Relaxed structures from a DFT study of C on O's site next to Si on Hf's site in HfO2 (P21/c)

They can include metastable forms and reference structures, such as a clean host or a free molecule. Learned potentials proposed many of the starting structures, and made any amorphous part.

A periodic cell (CHf47O95Si, charge -2), relaxed in HSE06:
144
Lattice="-4.2489 10.3633 -5.2169 4.2489 10.3633 5.2169 11.0918 -5.1816 -5.2374" pbc="T T T"
O 5.952 6.633 -7.844
O 6.692 9.057 -7.744
O 6.475 3.728 -7.554
O 8.366 5.903 -7.399
O 8.509 0.918 -7.07
O 3.296 6.033 -7.016
O 8.492 11.23 -7.036
Hf 5.083 4.992 -6.766
Hf 5.104 10.144 -6.762
Hf 7.272 7.488 -6.422
Hf 7.28 2.358 -6.307
Hf 2.203 7.563 -6.318
O 9.035 8.574 -6.114
O 8.926 -1.604 -6.004
O 3.868 3.498 -5.983
O 9.005 3.497 -6.042
O -1.118 8.607 -6.048
O 3.915 8.646 -6.022
O 10.668 -3.623 -5.565
O 10.842 1.283 -5.356
O 10.849 6.425 -5.387
O 5.74 11.626 -5.351
O 5.728 1.253 -5.344
O 0.651 6.434 -5.336
O 5.742 6.432 -5.299
O 0.625 11.614 -5.335
O 10.879 11.636 -5.333
O 1.151 9.107 -5.1
O 6.241 9.086 -5.149
O 6.203 3.916 -5.038
O 8.11 6.765 -4.592
O -2.208 11.903 -4.477
O 8.058 1.713 -4.418
O 2.946 6.894 -4.41
O 2.934 12.083 -4.416
O 8.072 12.081 -4.444
Hf -0.393 7.93 -4.163
Hf 9.746 7.963 -4.194
Hf 9.781 -2.41 -4.144
Hf 4.646 2.806 -4.137
Hf 9.77 2.807 -4.141
Hf 4.669 7.985 -4.147
Hf -0.48 13.164 -4.13
Hf 4.654 13.181 -4.141
Hf 9.868 13.305 -4.104
Si -2.813 10.458 -3.834
Hf 6.889 0.208 -3.703
Hf 11.978 0.218 -3.717
Hf 1.777 5.38 -3.693
Hf 6.866 5.388 -3.703
Hf 12.009 5.391 -3.687
Hf 1.761 10.579 -3.7
Hf 6.895 10.603 -3.743
Hf 11.988 10.599 -3.723
Hf 6.861 15.777 -3.704
O 8.562 9.436 -3.451
O -1.457 9.555 -3.49
O 8.595 -0.859 -3.403
O 3.461 4.277 -3.367
O 8.573 4.277 -3.4
O 3.475 9.49 -3.421
O 3.453 14.672 -3.414
O 8.531 14.692 -3.409
O 10.393 6.509 -2.772
O 5.311 11.693 -2.753
O 5.324 1.337 -2.73
O 10.431 1.343 -2.738
O 0.229 6.506 -2.725
O 5.299 6.507 -2.715
O 10.437 11.644 -2.744
O 0.187 11.701 -2.727
O 5.271 16.894 -2.74
O 5.799 -1.329 -2.509
O 0.661 3.843 -2.505
O 5.774 3.852 -2.458
O 10.901 3.851 -2.505
O 0.679 9.027 -2.463
O 5.784 9.022 -2.523
O 10.887 9.019 -2.532
O 0.661 14.208 -2.495
O 5.754 14.211 -2.511
O 2.535 0.893 -1.86
O 7.64 6.093 -1.858
O 7.627 11.246 -1.852
O 7.624 0.878 -1.802
O 2.509 6.044 -1.794
O 12.691 6.068 -1.817
O 2.503 11.238 -1.817
O 2.486 16.432 -1.804
Hf 9.34 10.147 -1.564
Hf 4.225 -0.212 -1.544
Hf 4.21 4.946 -1.488
Hf -0.91 4.961 -1.511
Hf 9.343 4.969 -1.545
Hf -0.885 10.136 -1.519
Hf 4.228 10.146 -1.544
Hf -0.885 15.344 -1.514
Hf 4.186 15.353 -1.542
Hf 1.279 2.348 -1.118
Hf 6.444 2.373 -1.085
Hf 11.614 2.389 -1.071
Hf 1.338 7.551 -1.073
Hf 6.432 7.555 -1.098
Hf 11.552 7.574 -1.106
Hf 1.324 12.739 -1.094
Hf 6.45 12.748 -1.109
Hf 1.291 18.072 -0.988
O 3.011 3.451 -0.755
O 8.138 3.489 -0.796
O 13.305 3.489 -0.812
O 3.046 8.652 -0.802
O 8.139 8.659 -0.822
O 3.032 13.831 -0.807
O 4.877 11.623 -0.153
O 4.872 6.434 -0.108
O 9.966 6.45 -0.145
O 5.325 3.912 0.143
O 10.459 3.935 0.098
O 0.254 3.977 0.106
O 0.235 9.108 0.122
O 5.355 9.105 0.087
O 10.441 9.123 0.095
O 0.22 14.284 0.108
O 5.343 14.289 0.11
C 0.405 19.763 0.29
O 2.07 6.905 0.807
O 7.183 6.898 0.777
O 12.25 6.937 0.796
O 2.063 12.083 0.789
O 7.192 12.063 0.76
O 2.15 17.239 0.813
Hf 3.783 8.008 1.109
Hf 8.897 7.993 1.061
Hf 3.787 13.173 1.073
Hf 6.014 10.573 1.494
Hf 5.993 5.431 1.559
O 2.599 4.285 1.804
O 2.605 9.488 1.821
O 7.736 9.491 1.79
O 2.601 14.65 1.819
O 4.48 11.692 2.431
O 4.403 6.52 2.501
O 4.929 9.037 2.683
Hf 3.414 10.205 3.786

A periodic cell (CHf47O95Si, charge +2), relaxed in HSE06:
144
Lattice="-4.2489 10.3633 -5.2169 4.2489 10.3633 5.2169 11.0918 -5.1816 -5.2374" pbc="T T T"
Hf 7.643 5.298 -8.863
O 6.142 6.511 -7.934
O 6.665 3.878 -7.727
O 6.612 9.036 -7.73
O 8.541 6.167 -7.186
O 8.457 0.882 -7.054
O 3.367 6.068 -7.056
O 8.496 11.216 -7.125
Hf 5.047 4.973 -6.732
Hf 5.075 10.139 -6.743
Hf 7.291 2.369 -6.306
Hf 2.189 7.561 -6.324
Hf 7.298 7.572 -6.338
O 9.019 -1.739 -6.054
O 8.996 3.531 -6.068
O 3.877 3.494 -5.974
O -1.208 8.635 -6.042
O 3.894 8.657 -6.013
O 8.996 8.68 -6.034
O 10.823 1.295 -5.375
O 10.867 6.439 -5.412
O 10.835 11.572 -5.385
O 11.052 -3.924 -5.252
O 5.729 1.257 -5.333
O 5.746 6.436 -5.34
O 0.614 6.465 -5.339
O 5.738 11.611 -5.346
O 0.622 11.733 -5.245
O 6.201 3.921 -5.1
O 1.103 9.146 -5.126
O 6.218 9.091 -5.113
O 8.053 1.724 -4.452
O 2.958 6.861 -4.458
O 8.083 6.855 -4.491
O 8.054 12.033 -4.481
O 2.968 12.056 -4.428
Hf 9.758 2.836 -4.163
Hf -0.475 8.001 -4.159
Hf 9.769 7.99 -4.178
Hf 9.726 13.134 -4.173
Hf 9.742 -2.365 -4.138
Hf 4.639 2.802 -4.116
Hf 4.67 7.959 -4.145
Hf 4.68 13.163 -4.134
Si 0.203 12.997 -4.04
Hf 11.891 0.26 -3.759
Hf 6.867 0.215 -3.713
Hf 1.752 5.414 -3.697
Hf 6.884 5.4 -3.708
Hf 11.997 5.388 -3.719
Hf 1.849 10.519 -3.693
Hf 6.871 10.56 -3.702
Hf 11.968 10.575 -3.736
Hf 6.875 15.754 -3.719
O -1.615 9.612 -3.506
O 8.569 -0.88 -3.427
O 8.576 4.299 -3.411
O 3.507 9.442 -3.385
O 8.578 9.455 -3.409
O 8.586 14.638 -3.404
O 3.483 14.657 -3.408
O 3.414 4.227 -3.303
O 10.439 6.515 -2.764
O 0.329 11.784 -2.828
O 5.306 1.34 -2.698
O 10.387 1.356 -2.744
O 0.196 6.535 -2.735
O 5.304 6.499 -2.724
O 5.309 11.683 -2.719
O 10.411 11.714 -2.743
O 5.309 16.877 -2.735
O 0.618 14.128 -2.631
O 5.78 -1.322 -2.507
O 0.657 3.869 -2.492
O 5.778 3.867 -2.461
O 10.904 3.852 -2.526
O 5.809 9.015 -2.489
O 10.904 9.036 -2.541
O 0.647 9.06 -2.513
O 5.795 14.203 -2.503
O 2.537 6.116 -1.856
O 7.623 0.872 -1.833
O 12.751 6.049 -1.824
O 7.642 6.084 -1.836
O 2.518 11.191 -1.787
O 7.638 11.262 -1.837
O 2.479 16.38 -1.803
O 2.522 0.963 -1.711
Hf -0.905 10.17 -1.555
Hf -0.912 15.29 -1.59
Hf 4.205 -0.19 -1.51
Hf -0.932 4.985 -1.538
Hf 4.222 5.009 -1.524
Hf 9.35 4.974 -1.54
Hf 4.253 10.135 -1.497
Hf 9.335 10.147 -1.543
Hf 4.237 15.329 -1.528
Hf 6.495 2.38 -1.116
Hf 11.553 2.359 -1.126
Hf 1.313 2.471 -1.072
Hf 1.326 7.576 -1.098
Hf 6.468 7.563 -1.084
Hf 11.555 7.553 -1.119
Hf 1.372 12.73 -1.074
Hf 6.442 12.731 -1.081
Hf 1.315 17.902 -1.09
O 8.164 3.486 -0.8
O 13.261 3.452 -0.836
O 3.053 8.641 -0.787
O 8.15 8.677 -0.775
O 3.059 13.819 -0.809
O 2.868 3.716 -0.569
O 4.918 6.392 -0.115
O 9.991 6.442 -0.129
O 4.88 11.619 -0.093
O 10.484 3.913 0.09
O 0.155 3.969 0.1
O 0.236 9.117 0.1
O 5.357 9.104 0.137
O 10.479 9.104 0.092
O 0.252 14.276 0.051
O 5.35 14.3 0.113
O 0.205 19.436 0.118
O 5.362 3.783 0.2
C 2.726 3.124 0.757
O 2.067 6.879 0.767
O 7.2 6.908 0.809
O 12.325 6.864 0.759
O 2.075 12.083 0.804
O 7.188 12.059 0.807
O 2.042 17.302 0.815
Hf 3.775 7.978 1.086
Hf 8.909 8.009 1.091
Hf 3.791 13.175 1.093
Hf 6.042 5.403 1.519
Hf 5.996 10.587 1.553
O 2.395 4.148 1.687
O 2.621 9.479 1.825
O 2.605 14.69 1.785
O 7.713 9.513 1.854
O 4.435 6.478 2.467
O 4.431 11.701 2.524
O 4.92 9.021 2.738
Hf 3.364 10.144 3.7

A periodic cell (CHf47O95Si, charge +2), relaxed in HSE06:
144
Lattice="-4.2489 10.3633 -5.2169 4.2489 10.3633 5.2169 11.0918 -5.1816 -5.2374" pbc="T T T"
Hf 7.645 5.3 -8.863
O 6.145 6.513 -7.933
O 6.668 3.88 -7.726
O 6.615 9.038 -7.73
O 8.543 6.169 -7.185
O 8.46 0.884 -7.053
O 3.37 6.07 -7.056
O 8.499 11.218 -7.125
Hf 5.05 4.975 -6.732
Hf 5.078 10.141 -6.742
Hf 7.294 2.371 -6.305
Hf 2.192 7.563 -6.323
Hf 7.3 7.574 -6.337
O 9.022 -1.737 -6.054
O 8.998 3.533 -6.068
O 3.879 3.496 -5.974
O -1.206 8.637 -6.041
O 3.897 8.659 -6.012
O 8.999 8.682 -6.034
O 10.826 1.298 -5.375
O 10.869 6.441 -5.411
O 10.838 11.574 -5.385
O 11.054 -3.922 -5.252
O 5.731 1.259 -5.332
O 5.749 6.438 -5.339
O 0.617 6.467 -5.339
O 5.74 11.613 -5.345
O 0.625 11.735 -5.245
O 6.204 3.923 -5.1
O 1.106 9.148 -5.125
O 6.221 9.093 -5.112
O 8.055 1.726 -4.452
O 2.96 6.863 -4.458
O 8.086 6.857 -4.49
O 8.056 12.035 -4.48
O 2.971 12.058 -4.427
Hf 9.761 2.838 -4.162
Hf -0.472 8.003 -4.159
Hf 9.772 7.992 -4.178
Hf 9.729 13.136 -4.173
Hf 9.744 -2.363 -4.138
Hf 4.641 2.804 -4.116
Hf 4.672 7.961 -4.145
Hf 4.682 13.165 -4.134
Si 0.206 12.999 -4.04
Hf 11.893 0.262 -3.759
Hf 6.869 0.217 -3.712
Hf 1.754 5.416 -3.697
Hf 6.886 5.402 -3.708
Hf 12 5.39 -3.719
Hf 1.852 10.521 -3.692
Hf 6.873 10.562 -3.702
Hf 11.971 10.577 -3.736
Hf 6.878 15.756 -3.718
O -1.612 9.614 -3.505
O 8.572 -0.878 -3.427
O 8.579 4.301 -3.411
O 3.51 9.445 -3.384
O 8.58 9.457 -3.409
O 8.588 14.64 -3.404
O 3.486 14.659 -3.408
O 3.417 4.229 -3.303
O 10.441 6.517 -2.764
O 0.331 11.786 -2.828
O 5.308 1.342 -2.697
O 10.389 1.358 -2.744
O 0.198 6.537 -2.735
O 5.306 6.501 -2.724
O 5.312 11.685 -2.718
O 10.414 11.716 -2.743
O 5.312 16.879 -2.735
O 0.62 14.13 -2.63
O 5.783 -1.32 -2.507
O 0.66 3.871 -2.492
O 5.78 3.869 -2.461
O 10.907 3.854 -2.526
O 5.811 9.017 -2.489
O 10.907 9.038 -2.541
O 0.649 9.062 -2.513
O 5.798 14.205 -2.502
O 2.54 6.118 -1.855
O 7.625 0.874 -1.833
O 7.644 6.086 -1.835
O 12.754 6.051 -1.824
O 2.52 11.193 -1.786
O 7.64 11.264 -1.837
O 2.482 16.382 -1.803
O 2.524 0.965 -1.71
Hf -0.903 10.172 -1.555
Hf -0.909 15.292 -1.59
Hf 4.208 -0.188 -1.51
Hf -0.93 4.987 -1.538
Hf 4.225 5.011 -1.524
Hf 9.353 4.976 -1.54
Hf 4.255 10.137 -1.497
Hf 9.338 10.149 -1.543
Hf 4.24 15.331 -1.528
Hf 6.497 2.382 -1.115
Hf 11.556 2.361 -1.126
Hf 1.316 2.473 -1.071
Hf 1.328 7.578 -1.098
Hf 6.471 7.565 -1.083
Hf 11.557 7.555 -1.119
Hf 1.375 12.732 -1.073
Hf 6.444 12.733 -1.081
Hf 1.318 17.904 -1.09
O 8.166 3.488 -0.8
O 13.263 3.454 -0.835
O 3.056 8.643 -0.787
O 8.153 8.679 -0.775
O 3.061 13.821 -0.808
O 2.87 3.717 -0.568
O 4.921 6.394 -0.115
O 9.994 6.444 -0.128
O 4.882 11.621 -0.093
O 10.487 3.915 0.091
O 0.158 3.971 0.1
O 0.239 9.119 0.1
O 5.36 9.106 0.138
O 10.482 9.106 0.092
O 0.255 14.278 0.051
O 5.352 14.302 0.114
O 0.208 19.438 0.118
O 5.365 3.785 0.2
C 2.728 3.126 0.757
O 2.069 6.881 0.767
O 7.203 6.91 0.81
O 12.328 6.866 0.76
O 2.077 12.085 0.804
O 7.19 12.061 0.807
O 2.045 17.304 0.815
Hf 3.778 7.98 1.086
Hf 8.912 8.011 1.091
Hf 3.793 13.177 1.094
Hf 6.045 5.405 1.519
Hf 5.999 10.589 1.553
O 2.397 4.15 1.687
O 2.623 9.481 1.826
O 2.607 14.693 1.785
O 7.716 9.515 1.855
O 4.438 6.48 2.467
O 4.434 11.703 2.525
O 4.923 9.023 2.739
Hf 3.367 10.146 3.7

A periodic cell (CHf47O95Si, charge +1, net moment 1 μB), relaxed in HSE06:
144
Lattice="-4.2489 10.3633 -5.2169 4.2489 10.3633 5.2169 11.0918 -5.1816 -5.2374" pbc="T T T"
Hf 7.645 5.305 -8.862
O 6.138 6.518 -7.936
O 6.683 3.869 -7.741
O 6.615 9.035 -7.733
O 8.532 6.152 -7.172
O 8.454 0.872 -7.051
O 8.49 11.207 -7.12
O 3.359 6.05 -7.045
Hf 5.059 4.964 -6.738
Hf 5.075 10.139 -6.747
Hf 7.286 2.37 -6.306
Hf 2.19 7.556 -6.326
Hf 7.296 7.571 -6.337
O 9.022 -1.749 -6.062
O 8.999 3.52 -6.074
O 3.886 3.479 -5.984
O -1.204 8.626 -6.047
O 3.902 8.645 -6.023
O 9.004 8.67 -6.044
O 10.815 1.292 -5.375
O 10.862 6.437 -5.408
O 10.835 11.572 -5.387
O 11.045 -3.924 -5.258
O 5.72 1.253 -5.331
O 5.743 6.436 -5.341
O 0.612 6.463 -5.34
O 5.737 11.61 -5.347
O 0.619 11.732 -5.243
O 6.21 3.924 -5.101
O 1.105 9.145 -5.13
O 6.221 9.093 -5.116
O 2.952 6.873 -4.451
O 8.077 6.867 -4.483
O 8.05 12.042 -4.474
O 8.042 1.734 -4.443
O 2.963 12.064 -4.423
Hf 9.754 2.835 -4.168
Hf -0.474 8.002 -4.155
Hf 9.772 7.987 -4.18
Hf 9.733 13.136 -4.172
Hf 9.741 -2.364 -4.14
Hf 4.644 2.801 -4.12
Hf 4.674 7.958 -4.146
Hf 4.681 13.161 -4.135
Si 0.204 12.995 -4.04
Hf 11.885 0.26 -3.76
Hf 6.859 0.219 -3.712
Hf 1.753 5.414 -3.701
Hf 6.881 5.401 -3.711
Hf 11.994 5.388 -3.722
Hf 1.848 10.515 -3.693
Hf 6.873 10.56 -3.703
Hf 11.97 10.573 -3.738
Hf 6.873 15.752 -3.714
O -1.605 9.622 -3.512
O 8.574 -0.87 -3.437
O 8.58 4.308 -3.418
O 3.52 9.454 -3.396
O 8.586 9.464 -3.418
O 8.596 14.65 -3.415
O 3.491 14.666 -3.418
O 3.421 4.238 -3.312
O 10.431 6.511 -2.762
O 10.414 11.708 -2.752
O 0.33 11.785 -2.827
O 5.287 1.336 -2.689
O 10.378 1.356 -2.742
O 0.197 6.531 -2.737
O 5.299 6.497 -2.723
O 5.313 11.683 -2.724
O 5.304 16.878 -2.735
O 0.62 14.126 -2.632
O 5.779 -1.328 -2.508
O 0.658 3.868 -2.495
O 5.776 3.869 -2.458
O 10.902 3.85 -2.525
O 5.819 9.014 -2.494
O 10.911 9.032 -2.544
O 0.67 9.057 -2.522
O 5.802 14.199 -2.507
O 7.612 0.859 -1.825
O 12.742 6.04 -1.82
O 2.53 6.106 -1.849
O 7.635 6.074 -1.828
O 2.517 11.185 -1.784
O 7.635 11.25 -1.831
O 2.474 16.37 -1.799
O 2.511 0.951 -1.706
Hf -0.899 10.163 -1.559
Hf -0.909 15.29 -1.592
Hf 4.207 -0.192 -1.512
Hf -0.934 4.983 -1.54
Hf 4.22 5.006 -1.523
Hf 9.349 4.973 -1.54
Hf 4.256 10.131 -1.5
Hf 9.339 10.144 -1.543
Hf 4.241 15.327 -1.531
Hf 6.491 2.378 -1.118
Hf 11.552 2.358 -1.127
Hf 1.307 2.466 -1.077
Hf 1.32 7.574 -1.098
Hf 6.464 7.56 -1.083
Hf 11.551 7.552 -1.118
Hf 1.371 12.725 -1.072
Hf 6.443 12.729 -1.078
Hf 1.315 17.903 -1.092
O 13.266 3.443 -0.842
O 8.168 3.475 -0.807
O 3.057 8.632 -0.796
O 8.154 8.665 -0.783
O 3.065 13.81 -0.818
O 2.869 3.701 -0.575
O 4.91 6.391 -0.112
O 9.988 6.438 -0.128
O 4.875 11.615 -0.095
O 0.254 14.278 0.049
O 10.486 3.911 0.089
O 0.157 3.969 0.098
O 0.239 9.117 0.098
O 5.359 9.104 0.136
O 10.481 9.103 0.09
O 5.353 14.301 0.112
O 0.213 19.437 0.111
O 5.361 3.782 0.2
C 2.725 3.121 0.756
O 2.058 6.887 0.774
O 7.192 6.915 0.816
O 12.317 6.871 0.767
O 2.072 12.088 0.807
O 7.181 12.069 0.814
O 2.039 17.307 0.817
Hf 3.775 7.979 1.082
Hf 8.91 8.008 1.089
Hf 3.795 13.173 1.089
Hf 6.039 5.403 1.521
Hf 5.994 10.589 1.551
O 2.4 4.155 1.677
O 2.621 9.483 1.818
O 7.716 9.519 1.847
O 2.61 14.694 1.777
O 4.427 6.479 2.467
O 4.42 11.698 2.524
O 4.916 9.019 2.737
Hf 3.363 10.144 3.7

A periodic cell (CHf47O95Si, charge +2), relaxed in HSE06:
144
Lattice="-4.2489 10.3633 -5.2169 4.2489 10.3633 5.2169 11.0918 -5.1816 -5.2374" pbc="T T T"
C 6.995 5.091 -9.951
O 6.111 6.622 -7.892
O 6.591 3.765 -7.749
O 6.643 9.102 -7.704
O 8.493 6.05 -7.156
O 8.48 0.863 -7.046
O 3.358 6.052 -7.041
O 8.489 11.248 -7.048
Hf 5.13 4.99 -6.805
Hf 5.067 10.177 -6.727
Hf 7.292 2.387 -6.341
Hf 2.204 7.557 -6.323
Hf 7.243 7.592 -6.324
O 9.036 3.467 -6.068
O 9.015 8.642 -6.067
O 9.05 -1.764 -6.035
O 3.916 3.471 -6.043
O -1.232 8.671 -6.005
O 3.907 8.653 -6.027
O 5.736 1.262 -5.352
O 10.852 6.434 -5.359
O 10.886 11.734 -5.368
O 10.788 -4.218 -5.32
O 10.862 1.202 -5.34
O 5.731 6.439 -5.322
O 0.604 6.456 -5.335
O 0.618 11.636 -5.331
O 5.749 11.622 -5.334
O 6.24 3.932 -5.136
O 1.096 9.116 -5.112
O 6.214 9.098 -5.11
O 8.075 6.857 -4.507
O 8.046 1.72 -4.436
O 2.918 6.911 -4.421
O -2.202 12.064 -4.368
O 2.933 12.087 -4.424
O 8.035 12.097 -4.397
Hf 4.657 2.821 -4.169
Hf -0.434 7.969 -4.152
Hf 9.741 8.004 -4.171
Hf 9.708 -2.328 -4.058
Hf 9.749 2.79 -4.146
Hf 4.639 7.981 -4.134
Hf -0.398 13.191 -4.111
Hf 4.661 13.167 -4.142
Hf 9.719 13.16 -4.102
Hf 6.847 0.238 -3.714
Hf 11.982 0.198 -3.703
Hf 1.765 5.396 -3.707
Hf 6.879 5.397 -3.723
Hf 11.928 5.417 -3.742
Hf 1.773 10.584 -3.705
Hf 6.856 10.57 -3.683
Hf 11.986 10.588 -3.711
Hf 6.865 15.771 -3.711
Si -2.728 10.777 -3.491
O 8.578 14.697 -3.457
O 8.572 -0.851 -3.406
O 3.474 4.305 -3.418
O 8.603 4.304 -3.432
O 3.476 9.501 -3.416
O 8.566 9.47 -3.422
O -1.604 9.599 -3.446
O 3.492 14.663 -3.414
O 10.392 6.527 -2.756
O 10.403 11.649 -2.756
O 5.294 1.339 -2.736
O 10.42 1.353 -2.726
O 0.195 6.509 -2.727
O 5.304 6.511 -2.731
O 0.186 11.699 -2.72
O 5.296 11.694 -2.717
O 5.296 16.88 -2.729
O 5.783 -1.328 -2.509
O 0.687 3.845 -2.492
O 5.794 3.849 -2.521
O 10.917 3.856 -2.512
O 0.649 9.014 -2.496
O 5.778 9.029 -2.493
O 10.906 9.028 -2.525
O 0.69 14.206 -2.514
O 5.8 14.202 -2.51
O 12.687 6.046 -1.864
O 2.496 0.881 -1.788
O 7.607 0.886 -1.823
O 2.504 6.026 -1.814
O 7.622 6.069 -1.84
O 2.482 11.219 -1.796
O 7.615 11.226 -1.813
O 2.533 16.387 -1.826
Hf 4.243 4.979 -1.559
Hf 4.228 -0.205 -1.529
Hf -0.913 4.948 -1.525
Hf 9.332 4.971 -1.542
Hf -0.809 10.113 -1.464
Hf 4.215 10.147 -1.515
Hf 9.337 10.145 -1.539
Hf -0.9 15.343 -1.535
Hf 4.267 15.306 -1.533
Hf 1.417 17.833 -1.151
Hf 1.388 2.438 -1.11
Hf 6.445 2.383 -1.105
Hf 11.545 2.379 -1.1
Hf 1.339 7.518 -1.089
Hf 6.454 7.564 -1.099
Hf 11.538 7.572 -1.106
Hf 6.459 12.737 -1.088
Hf 1.345 12.751 -1.089
O 3.056 3.448 -0.799
O 13.341 3.41 -0.813
O 8.156 3.471 -0.81
O 3.057 8.603 -0.834
O 8.158 8.65 -0.801
O 3.053 13.823 -0.808
O 4.884 6.435 -0.134
O 9.986 6.445 -0.13
O 4.866 11.621 -0.094
O 0.243 3.814 0.142
O 5.356 3.928 0.095
O 10.477 3.924 0.09
O 0.245 9.087 0.111
O 5.345 9.107 0.138
O 10.475 9.112 0.095
O 0.22 14.333 0.094
O 5.356 14.293 0.106
O 2.08 6.873 0.789
O 7.187 6.9 0.794
O 12.301 6.902 0.775
O 2.053 12.099 0.807
O 7.182 12.081 0.804
O 2.052 17.324 0.806
Hf 3.799 7.939 1.049
Hf 8.902 7.993 1.077
Hf 3.784 13.163 1.081
Hf 6.036 5.379 1.484
Hf 6.011 10.589 1.535
O 2.576 9.471 1.719
O 2.62 4.298 1.804
O 7.705 9.482 1.821
O 2.622 14.689 1.794
O 4.474 6.478 2.462
O 4.425 11.703 2.544
O 4.888 8.995 2.796
Hf 3.229 10.079 3.527

A periodic cell (CHf47O95Si), relaxed in HSE06:
144
Lattice="-4.2489 10.3633 -5.2169 4.2489 10.3633 5.2169 11.0918 -5.1816 -5.2374" pbc="T T T"
C 7.011 4.925 -10.04
O 5.974 6.651 -7.798
O 6.683 9.076 -7.725
O 6.524 3.737 -7.611
O 8.423 5.999 -7.291
O 8.486 0.87 -7.046
O 3.308 6.037 -7.007
O 8.487 11.234 -7.041
Hf 5.105 4.99 -6.759
Hf 5.094 10.149 -6.75
Hf 7.255 7.544 -6.353
Hf 7.284 2.365 -6.316
Hf 2.202 7.561 -6.309
O 9.02 3.48 -6.051
O 9.033 8.611 -6.089
O 9.032 -1.752 -6.047
O 3.884 3.486 -5.988
O -1.163 8.634 -6.041
O 3.91 8.649 -6.016
O 10.855 6.433 -5.371
O 10.9 11.742 -5.375
O 10.771 -4.002 -5.336
O 10.855 1.224 -5.349
O 5.734 1.252 -5.346
O 0.613 6.446 -5.329
O 5.736 6.431 -5.275
O 0.63 11.627 -5.334
O 5.755 11.622 -5.344
O 6.219 3.92 -5.07
O 1.119 9.117 -5.1
O 6.231 9.093 -5.128
O 8.101 6.81 -4.541
O 8.058 1.711 -4.419
O 2.922 6.909 -4.401
O -2.168 12.031 -4.399
O 2.937 12.086 -4.419
O 8.068 12.126 -4.418
Hf -0.419 7.963 -4.153
Hf 9.752 7.987 -4.183
Hf 9.752 -2.416 -4.088
Hf 4.652 2.812 -4.143
Hf 9.762 2.797 -4.14
Hf 4.655 7.985 -4.132
Hf -0.431 13.188 -4.121
Hf 4.66 13.172 -4.142
Hf 9.785 13.331 -4.107
Hf 6.882 0.211 -3.709
Hf 11.977 0.193 -3.715
Hf 1.765 5.388 -3.691
Hf 6.87 5.391 -3.7
Hf 11.98 5.4 -3.715
Hf 1.768 10.587 -3.7
Hf 6.894 10.605 -3.72
Hf 11.977 10.618 -3.72
Si -2.774 10.662 -3.674
Hf 6.843 15.78 -3.695
O -1.565 9.567 -3.466
O 8.595 -0.878 -3.412
O 3.464 4.292 -3.389
O 8.591 4.287 -3.413
O 3.473 9.5 -3.414
O 8.573 9.462 -3.444
O 3.476 14.671 -3.414
O 8.499 14.666 -3.377
O 10.405 6.517 -2.76
O 10.418 11.663 -2.768
O 5.322 1.33 -2.734
O 10.429 1.344 -2.734
O 0.202 6.513 -2.725
O 5.298 6.511 -2.709
O 0.189 11.702 -2.723
O 5.309 11.693 -2.737
O 5.271 16.888 -2.73
O 5.796 -1.333 -2.512
O 0.67 3.826 -2.486
O 5.78 3.846 -2.484
O 10.915 3.853 -2.508
O 0.647 9.027 -2.482
O 5.787 9.03 -2.513
O 10.906 9.025 -2.532
O 0.684 14.213 -2.504
O 5.767 14.204 -2.501
O 2.537 0.893 -1.838
O 7.625 0.872 -1.813
O 2.494 6.03 -1.796
O 7.633 6.079 -1.841
O 12.707 6.052 -1.842
O 2.495 11.235 -1.802
O 7.627 11.24 -1.836
O 2.509 16.411 -1.815
Hf 9.348 10.151 -1.559
Hf 4.237 -0.207 -1.542
Hf -0.909 4.938 -1.518
Hf 4.212 4.953 -1.52
Hf 9.341 4.968 -1.542
Hf -0.861 10.133 -1.492
Hf 4.226 10.149 -1.533
Hf 4.241 15.319 -1.53
Hf -0.893 15.355 -1.525
Hf 1.32 2.34 -1.086
Hf 6.452 2.37 -1.1
Hf 11.584 2.383 -1.087
Hf 1.331 7.537 -1.08
Hf 6.442 7.563 -1.101
Hf 11.548 7.561 -1.111
Hf 1.335 12.75 -1.092
Hf 6.46 12.739 -1.093
Hf 1.397 17.904 -1.145
O 3.024 3.439 -0.778
O 13.336 3.439 -0.836
O 8.152 3.475 -0.804
O 3.05 8.625 -0.827
O 8.154 8.657 -0.818
O 3.044 13.832 -0.808
O 4.877 6.431 -0.123
O 9.968 6.447 -0.138
O 4.87 11.626 -0.119
O 0.242 3.859 0.13
O 5.349 3.922 0.111
O 10.468 3.933 0.097
O 0.237 9.098 0.114
O 5.352 9.109 0.103
O 10.472 9.113 0.087
O 0.218 14.337 0.1
O 5.349 14.294 0.112
O 2.068 6.895 0.801
O 7.182 6.904 0.788
O 12.258 6.911 0.793
O 2.053 12.108 0.805
O 7.19 12.063 0.781
O 2.05 17.357 0.814
Hf 3.786 7.976 1.069
Hf 8.903 7.995 1.061
Hf 3.784 13.176 1.082
Hf 6.015 5.393 1.497
Hf 6.015 10.579 1.513
O 2.627 4.315 1.802
O 2.606 9.489 1.758
O 7.723 9.485 1.8
O 2.623 14.705 1.784
O 4.456 6.494 2.469
O 4.452 11.694 2.496
O 4.916 8.996 2.72
Hf 3.339 10.14 3.651
